DFT results

Crystal  System  Method  Remark  ΔE_B(In 3d5/2) relative to the substrate line [eV]
hydroxylated bixbyite In2O3(111), with 3.4 bridging OH per nm²  surface In atom (bonded to 5 O, and to N of the adsorbate; 1.1 Å below the adsorbate-free surface's top heavy atom; one of 2 alike) beside the adsorbed product of the step O-H* + Ti(NMe2)4 → O-Ti(NMe2)3* + HNMe2, coverage 0.56 per nm²  HSE06 ΔSCF on r²SCAN+rVV10 geometries  its lab check passed, but had no case like this; the product may have lower forms  -0.12